Calculations on the gas-phase protolysis HfCl4 + CH3CH(CH3)OH → Hf(CH3CH(CH3)O)Cl3 + HCl with CCSD(T)//ωB97X-D3(BJ) (remark: the same calculation in ωB97M-V missed its lab check on transition metals' reaction enthalpies) yield a ΔrH(298 K) of -15.6 kJ/mol.

With binary-encounter-Bethe (BEB) theory on G0W0 levels//ωB97X-D3(BJ), we obtain for gaseous Se(NH2)(OtBu) (name: amido(tert-butoxo)selenium) (remark: not checked against measurements) a total cross section for ionization by electron impact at 70 eV of 20.4 Å², a total cross section for ionization by electron impact at 100 eV of 19.8 Å², a total cross section for ionization by electron impact at 200 eV of 15.7 Å², a total cross section for ionization by electron impact at 500 eV of 9.17 Å² and a total cross section for ionization by electron impact at 1000 eV of 5.55 Å².

Calculations on the vapor-phase ligand metathesis of SiH2I2 with SiCl4 giving SiHClI2 and SiHCl3 with ωB97X-D3(BJ) yield a length of the reacting Si–H bond in the first reactant of 1.48 Å, a Si-H Mayer BO (reacting bond, reactant 1) of 0.94, a Hirshfeld stockholder charge of the first reactant's silicon atom of 0.24 e, a length of the reacting Si–Cl bond in the second reactant of 2.02 Å, a Mayer bond index for the Si-Cl bond that reacts in the second reactant of 1.25 and a Hirshfeld charge on Si in the second reactant of 0.34 e.

Calculations on the Ga_Zn-Na_Zn associate in ZnO (zinc(II) oxide) (in its lowest form at each charge) with DD-r2SCAN (remark: not checked against measurements) yield a defect relaxation volume for q = 0 of 4.1 Å³, a formation energy sensitivity to equibiaxial tensile strain in the (001) plane for the defect with charge 0, ∂E_form/∂ε of -61 meV/%, a strain sensitivity of the defect formation energy under [100] uniaxial tensile stress, signed minimum over orientations (q = 0) of -24 meV/% and a dE_f/dε for uniaxial stress ∥ [100] (ε > 0 in tension, q = 0, max. over orientations) of -12 meV/%.

Calculations on the reaction Cu(P(CH3)3)(acac)* → Cu(CH3C(O)CHC(CH2)O)(P(CH3)3)* + H* on Al-terminated θ-CuAl2(001) precovered with 2.7 CH3CH(CH2)CH3 per nm² (1.83 nm² cell, acac: acetylacetonate) with harmonic transition-state theory on r2SCAN+rVV10//rev-vdW-DF2 (remark: the same calculation in rev-vdW-DF2 missed its lab check on clean surfaces' barriers; the surface itself rearranges; a bond is so stretched that an adsorbate may be little more than its pieces; the layer rearranges into a higher form than its reference, and a lower one may exist; an adsorbed state may be short-lived; it may split as it lands; the search may have missed a lower arrangement of the layer; may be too fast, as any rise to the separated fragments isn't counted) yield a log10 of the forward rate constant in s⁻¹ at 200 °C of -4.7, a log10 of the forward rate constant in s⁻¹ at 300 °C of -1.6 and a log10 of the forward rate constant in s⁻¹ at 400 °C of 0.6.

Calculations on the reaction Rh(EtCp)(cod)* → Rh(cyclo[CCH2CH2CHCHCH2CH2CH])(EtCp)* + H* on Rh(211) precovered with 7.9 O per nm² (1.78 nm² cell, cod: 1,5-cyclooctadiene) with rev-vdW-DF2 (remark: this method missed its lab check on clean surfaces' barriers; the layer rearranges into a higher form than its reference, and a lower one may exist; it binds differently on the clean surface) yield a change in transition-state energy from the clean surface, with both energies relative to the gas of 2.12 eV.

With rev-vdW-DF2, we obtain for an ordered monolayer of the sulfonic acid C4H10O3S (R-SO3H → RSO3* + H*, R = butyl, H* on a surface anion) on bare hexagonal La2O3(0001) (2.99 molecules per nm², 2 per cell) (remark: includes a rearrangement of the surface) a no. of gauche bonds in tails of 0 per cell, an average number of bonds between adsorbate and surface, Nb of 4.5 per molecule and a mean O_ads–La_surf bond length of 2.82 Å.

With r2SCAN, we obtain for zinc blende AlN with In on 4.17% of the cation sites and La on 4.17% of the cation sites (stress-free, one quasi-random Al44In2La2N48 cell) (remark: not checked against measurements) an a of 4.445 Å.

Calculations on an O atom (bonded to 1 Ga and 2 Zn at 1.83 to 2.00 Å) in amorphous Ga-Zn-O with Ga:Zn = 1:2 (defect-free, quenched sample 7) with HSE06 on r2SCAN geometries (remark: such values missed their lab check; a learned potential made the glass) yield a ¹⁷O QCC (C_Q) of 3.43 MHz.

With rev-vdW-DF2, we obtain for solid Se2Cl2 (molecular crystal, space group P21/c, 4 formula units per primitive cell) (remark: this method missed its lab check on differences between like compounds; the crystal's bond lengths may be wrong, to judge by measurements) a ΔZPE of sublimation of -1.7 kJ/mol.

With r2SCAN+rVV10, we obtain for the band of the antisymmetric deformation of CH3 bonded to N (mixed with the umbrella of CH3 bonded to N; 8 modes per cell) at the reacting site after the step SiMe2(NMe2)2 → SiMe2(NMe2)* + NMe2* on clean alpha-Al2O3 (0001) (1.4 nm² cell) (remark: such values missed their lab check in r2SCAN+rVV10; other bonds also changed, which the equation doesn't show; the product may have lower forms) a ν̃_harm of the band's lowest-wavenumber component of 1449 cm⁻¹, a harmonic frequency ω of the band's highest-frequency mode of 1505 cm⁻¹, a ν̃_harm (E ⊥ surface) of 1494 cm⁻¹ and a harmonic frequency for in-plane polarization of 1487 cm⁻¹.

Calculations on the Sr_Hf-Ti_Hf associate in ordered Hf0.5Zr0.5O2 in Pc, No. 7 (an ordered alloy, in its lowest form at each charge) with r2SCAN (remark: the pair may not be bound; the supercell may bias an open shell's anisotropy; not checked against measurements) yield a lowest of the three principal elastic dipole components, charge -4, Fermi level pinned to the VBM (positive = lattice dilation) of 14.4 eV, a middle principal elastic dipole moment at charge -4, Fermi level at VBM (sign convention: positive expands the crystal) of 27.3 eV and an elastic dipole tensor, max. principal value (q = -4, EF at VBM, > 0 for expansion) of 39.1 eV.

Calculations on the gas-phase dissociative electron attachment e⁻ + NbEtCl4 → NbCl4⁻ + C2H5 with CCSD(T)//ωB97X-D3(BJ) (remark: not checked against measurements; a large triples correction) yield an Eth (thermochemical, 0 K) of -0.93 eV.

Calculations on loss of CF3 from gas-phase Nb(CF3)Cl4⁺ to form NbCl4⁺ with ωB97M-V//ωB97X-D3(BJ) (remark: not checked against measurements) yield a dissociation energy (T = 0 K) of 0.21 eV.

Calculations on the recoil ejection of TiO2 from the surface of initially clean TiN(100) in which N is replaced by 2 O, 1.4 per square nanometre (kick along the outward normal to the group TiO2 as a whole with ligands that it shared with its neighbours, which has 4 Ti-N and 4 O-Ti bonds to the surface and whose Ti lies 1.65 Å below the highest atom, 0.71 nm² cell at 0 K) with r2SCAN yield an average net atomic charge (Bader) per Ti atom bonded to it before the recoil is applied of 1.79 e.

With TASK on r2SCAN+rVV10 geometries, we obtain for W-site-doped 2H-WSe2 (P63/mmc) with an atomic ratio Re/(W + Re) of 3.12% (5.0×10²⁰ cm⁻³) (bulk layered crystal, periodic array of neutral dopants, at the undoped r2SCAN+rVV10 lattice, site symmetry mm2, no spin-orbit coupling) (remark: not checked against measurements; another form is close in energy, and other methods may prefer it) an undoped-host energy of the conduction valley 0.25 of the way from K toward H, measured from the CBM of 0.096 eV, a doping-induced change in the separation from the CB minimum of the conduction valley at 0.25 of the way from K to H of 0.013 eV, an undoped-host depth of the valence-band extremum at K below the valence-band edge of 0.222 eV and a doped-minus-undoped depth of the valence valley at K below the valence band edge of -0.014 eV.

Calculations on the decomposition of Al(CH3)3* to Al(CH3)2* + CH3* on CH2CHCH2-covered Al/Ir-terminated IrAl(110) at 2.9 CH2CHCH2/nm² (1.02 nm² cell) with optB88-vdW//rev-vdW-DF2 (remark: this method puts whole depositions too far uphill; a bond is so stretched that an adsorbate may be little more than its pieces; an adsorbed state may be short-lived; it may split as it lands) yield a surface reaction energy ΔE, each adsorbate in its own cell of -0.58 eV.

Calculations on Pd_Zr in ZrSi2(021) (Si-terminated, site depth 4.3 Å) (axes c < a < b) with RPBE on rescaled rev-vdW-DF2 geometries (remark: the same calculation in rev-vdW-DF2 missed its lab check on pure metals) yield a formation energy of substitutional Pd on the Zr site (referenced to the elemental solids) of 2.92 eV and an E_segr from a like site at 4.6 Å depth to this site (negative if exothermic) of 0.15 eV.

Calculations on α-Ga2O3:Si (R-3c) with 1.56% of Ga replaced by Si (6.5 × 10^20 cm^-3) (periodic array of neutral dopants, at the undoped r2SCAN lattice, no spin-orbit coupling) with LAK on r2SCAN geometries (remark: the same calculation in HSE06 missed its lab check) yield an εF − εv of 4.664 eV, a m*_opt (electrons) of 0.378 m₀ and an unscreened Drude plasma energy of 1.54 eV.

With r2SCAN+rVV10, we obtain for the band of the antisymmetric Mo-Cl stretch of Cl bonded to Mo (the lower in wavenumber of 2 such; one mode per cell) at the reacting site after the step O-MoCl4* + SiH4 → O-MoHCl3* + SiH3Cl (earlier: MoCl5 binds at O-H and loses Cl as HCl) on α-cristobalite SiO2(101) surface with 4.9 single silanol groups per nm² (1.6 nm² cell) (remark: such values missed their lab check in r2SCAN+rVV10; noisy force constants; the product may have lower forms; less sure, as it couples to atoms that were held) a ν̃_harm of 332 cm⁻¹.

Calculations on an O atom (bonded to 3 In at 2.07 to 2.14 Å) in amorphous In-Zn-O with In:Zn = 5:1 (defect-free, quenched sample 4) with HSE06 on r2SCAN geometries (remark: such values missed their lab check; a learned potential made the glass) yield a ¹⁷O QCC (C_Q) of 5.62 MHz.

Calculations on an O atom (bonded to 2 In and 2 Zn; to 2 In and 1 Zn without the defect; 2.82 Å from the defect) at interstitial H (charge -1; as a hydroxyl; nearest metals Zn at 2.4 Å, Ga at 2.5 Å, Zn at 2.6 Å, Ga at 2.6 Å and In at 3.1 Å) in amorphous In-Ga-Zn oxide (In:Ga:Zn = 1:4:1) with r2SCAN (remark: not checked against measurements; a learned potential made the glass; metals trap two of the electrons, and in HSE06 such forms are almost never as stable as charge +1; includes a lasting rearrangement of the glass; without the cell's charged background, about 0.2 eV higher per unit of positive charge; with the core hole its sign may differ) yield an initial-state O 1s core-level binding energy shift relative to the O average in the defect-free film of 0.06 eV and an initial-state contribution to the O 1s binding energy shift, referenced to the same atom with no defect present of 0.42 eV.

With rev-vdW-DF2, we obtain for the band of the Ta-Cl stretch of Cl bonded to Mo and Ta (mixed with the symmetric Mo-Cl stretch of Cl bonded to three Mo; one mode per cell) at the reacting site after the step TaCl5 → TaCl4* + Cl* on clean (110) surface of molybdenum (1.1 nm² cell) (remark: not checked against measurements; the product may have lower forms) an out-of-plane IR intensity per cell of 0.5 km/mol.

Calculations on the Fe_Ga-Li_Ga associate in β-gallium(III) oxide in C2/m, No. 12 (charge 0, spin 5/2, on the Ga site with 4 O at a mean 1.84 Å and the Ga site with 6 O at a mean 2.00 Å, about C1 symmetry, nucleus: Ga with 6 O at 1.92 to 2.09 Å, 5.61 Å from the atom with the most spin) with HSE06 yield a ⁶⁹Ga quadrupole coupling constant of 13.5 MHz, a nuclear quadrupole coupling asymmetry η of 0.18, a spin density integrated over the atom's Voronoi cell of -0.006 electrons, a s-orbital spin population in the atom's PAW sphere of -0.004 electrons and a spin-up minus spin-down p occupation in the atom's PAW sphere of -0.007 electrons.

Calculations on the point defect Fe_Ta in TaC (tantalum monocarbide) in Fm-3m, No. 225 with RPBE on r2SCAN geometries (remark: not checked against measurements) yield a Fe impurity formation energy, referenced to bulk Fe and bulk Ta of 2.81 eV.

With r2SCAN+rVV10, we obtain for a shorted FeCAP made of (001)-oriented Pca21 Hf0.5Zr0.5O2 and Mo(110) electrodes (8 cation planes thick, ordered alloy, bcc Mo strained to fit the film, abrupt single-domain model, polarization counted from cubic fluorite, with Mg in place of all the outermost cations and 1 O removed for each outermost cation at its top interface) (remark: not checked against measurements; such voltages were far off in lab checks, mostly with the wrong sign) a built-in bias from the top-minus-bottom electron barrier difference at zero electric displacement of 0.91 V.

Calculations on an O atom (bonded to 1 Ga and 2 Zn at 1.84 to 1.99 Å) in amorphous Ga-Zn oxide (Ga:Zn = 1:1) (defect-free, quenched sample 3) with r2SCAN (remark: such values missed their lab check; a learned potential made the glass) yield a ¹⁷O QCC (C_Q) of 4.37 MHz and an asymmetry parameter of the nuclear quadrupole interaction of 0.38.

Calculations on the point defect Cd_Si in 4H-silicon carbide (4H polytype, charge +1, spin 3/2, on the hexagonal site of Si, about C3v symmetry, nucleus: C with 3 Si at 1.86 Å and 1 Cd at 2.18 Å, with the most spin, mean of 4 alike) with HSE06 yield an isotropic HFCC for ¹³C of 11.4 MHz, a ¹³C anisotropic hyperfine parameter b (A∥ = a + 2b) of 13.5 MHz, a spin density integrated over the atom's Voronoi cell of 0.457 electrons, a s-orbital spin population in the atom's PAW sphere of 0.013 electrons and a spin-up minus spin-down p occupation in the atom's PAW sphere of 0.248 electrons.

Calculations on the etch step *Ga + *NH2 + HF(g) + H2O(g) → *Ga-F + H2O(g) + NH3(g) (HF turning NH2 into NH3, with H2O as the proton's relay) on GaN(10-10) surface with one NH2 on every surface Ga atom and one H on every surface N atom (0.99 nm² cell) with HSE06-D3(BJ)//r2SCAN+rVV10 (remark: not checked against measurements; a better way to the gas may need less) yield an overall activation barrier including desorption (largest uphill energy difference from any state to a later one) of 0.90 eV.

With TASK, we obtain for C at an interstitial site near the interface between (0001)-oriented 4H-SiC and its Al2O3 overlayer (3.6 Å into the 4H-SiC from interface 2, the C face, (000-1), of 4H-SiC against Al2O3, bonded to 1 C + 3 Si at charge +2, bonded to 1 C + 3 Si at charge -2) (remark: one site in one model; includes a wider rearrangement of the stack; not converged with the cell's size; the same calculation in HSE06 missed its lab check) an effective correlation energy U for defect charge q = +1 of -0.34 eV, an effective correlation energy U for defect charge q = 0 of 1.08 eV and an effective correlation energy U for defect charge q = -1 of 0.20 eV.

With r2SCAN, we obtain for an O atom (bonded to 2 Ga and 1 Zn at 1.83 to 1.96 Å) in amorphous Ga-Zn-O with Ga:Zn = 5:1 (defect-free, quenched sample 5) (remark: such values missed their lab check; a learned potential made the glass) a ¹⁷O QCC (C_Q) of 5.73 MHz and an asymmetry parameter of the nuclear quadrupole interaction of 0.13.

With HSE06-D3(BJ)//r2SCAN+rVV10, we obtain for the etch step (*Si)SiBr3 + Br2(g) → *SiBr + SiBr4(g) (Br2 breaking the last Si-Si back bond; once the site has reacted with 2 HBr) on Si(100)-(2×1), with one H on each dimer atom (1.18 nm² cell) (remark: its k-points omit Γ, so the gap may be too wide) a theoretical pre-reaction bandgap of the thin slab with surface states of 2.24 eV, a highest occupied level of the slab relative to the vacuum level before reaction of -5.80 eV and a slab LUMO energy vs. vacuum before the reaction step of -3.57 eV.